First-principles data

compound  symmetry  method  result
Ti₅WIr₄  P4/mmm  r²SCAN  ρλ product along the least favorable axis 42.4 ×10⁻¹⁶ Ω m²
Li₂ZrSe₂S  Immm  r²SCAN  n(Zr 4d) per atom summed over filled states 2.6; n(Se 4p) per atom summed over filled states 4.8; VBM-referenced center of mass of the occupied Se 4p partial DOS -2.17 eV; n(S 3p) per atom summed over filled states 5.0; VBM-referenced center of mass of the occupied S 3p partial DOS -2.63 eV